| Compound | Symmetry | Case | Theory | Remark | IP [eV] |
|---|---|---|---|---|---|
| Cs$_3$AuGe$_4$ (100) | #59 | t$_{film}$ = 10.7 Å | r2SCAN | - | 2.5 |
| InSbSnS | R3m | (11-20) surface, 9.5 Å film | HLE16 | - | 5.7 |
| CdGeO$_3$ perovskite (100) | #62 | t$_{film}$ = 10.6 Å | r2SCAN | - | 6.3 |
| Cs$_2$TiBr$_5$I (100) | #107 | t$_{film}$ = 15.3 Å | PBEsol | - | 6.0 |
| ordered Ga$_{0.25}$Al$_{0.75}$As$_{0.25}$Sb$_{0.75}$ (11$\bar{2}$0) | #156 | t$_{film}$ = 8.5 Å | HSE06 | - | 5.5 |
| CuIn2PSe2 | I-4m2 | (100) surface, 6.2 Å film | HSE12 | - | 4.8 |
| Sr5SnSe6 | C2/m | (010) surface, 13.1 Å film | r2SCAN | - | 3.6 |
| Cs$_2$SnCl$_3$Br (100) | #107 | t$_{film}$ = 11.0 Å | r2SCAN | - | 4.9 |
| MnTiF$_6$ (001) | #225 | t$_{film}$ = 7.9 Å | r2SCAN+rVV10 | - | 7.0 |
| ZrTeSe$_4$ | #10 | ultrathin sheet, 2 monolayers | rev-vdW-DF2 | - | 5.9 |
| PbBrI (110) | #62 | t$_{film}$ = 10.0 Å | PBEsol+D3(BJ) | - | 5.7 |
| ordered In$_{0.5}$Ga$_{0.5}$Se$_{0.5}$Te$_{0.5}$ | #156 | ultrathin sheet, 2 monolayers | HSE06+D3 | doubtful | 5.8 |
| LaPtSbO6 | P312 | (11-20) surface, 7.9 Å film | PBEsol | - | 5.9 |
| Po$_3$Bi$_2$ | #166 | ultrathin sheet, 2 monolayers | rev-vdW-DF2 | - | 4.9 |
| Ge3Si6C | R3m | (11-20) surface, 7.5 Å film | HSE06 | - | 5.2 |
| MgHg$_2$Se$_3$ (100) | #44 | t$_{film}$ = 10.8 Å | WC | - | 5.6 |
| Ba$_2$HfOS$_3$ (010) | #71 | t$_{film}$ = 10.0 Å | r2SCAN | - | 4.5 |
| MgCd$_2$Sn$_2$Se$_5$ (11$\bar{2}$0) | #160 | t$_{film}$ = 4.1 Å | PBEsol | - | 5.6 |
| Cs$_2$WO$_2$F$_4$ (010) | #12 | t$_{film}$ = 9.2 Å | PBEsol | - | 5.8 |
| KCNS | - | thin (010)-oriented layer, ≈13 Å thick, S → Se substitution at the outermost S sites | optB88-vdW | - | 6.0 |
| Mo$_3$S$_2$Se$_4$ | - | ultrathin sheet | HISS | doubtful | 5.9 |
| Ag2SnSe2Te | Cmc21 | (010) surface, 7.5 Å film | r2SCAN | - | 5.3 |